Computed values

Crystal	Method	Remark	ΔE_sub of H relative to the most stable H state there [eV]	Interstitial H energy relative to the most stable H site there [eV]
H diffusion along the Σ19 (116)[1-10] symmetric tilt grain boundary in bcc Mo	r2SCAN meta-GGA	this method missed its lab check	1.02	0.00